DFT results

r2SCAN gives a free-standing 2.85 nm thick (001) film of TaP [I41md] (20 atomic layers, unlike faces with the top one Ta-terminated, 300 K, current along the more conductive in-plane <100> axis, by projection on atomic spheres) (remark: magnetic here, unlike the bulk, perhaps spuriously; functionals differ widely on its moments) a G_layer/G_total (ballistic, layer 7 from the top, Ta) of 4.3 %, a G_layer/G_total (ballistic, layer 8 from the top, P) of 0.5 %, a G_layer/G_total (ballistic, layer 9 from the top, Ta) of 3.2 %, a G_layer/G_total (ballistic, layer 10 from the top, P) of 0.4 %, a G_layer/G_total (ballistic, layer 11 from the top, Ta) of 3.2 % and a G_layer/G_total (ballistic, layer 12 from the top, P) of 0.4 %.